Simulation summary

DFT-r2SCAN run on Cu4PdNb in F-43m, neutral Nb vacancy (VNb), 24-site supercell, all Δμ = 0 relative to the elemental phases finished: E_f = 1.8 eV
DFT-PBEsol run on BaRu2O8 in C2/m, (110) surface, 9.4 Å film finished: work function φ = 5.6 eV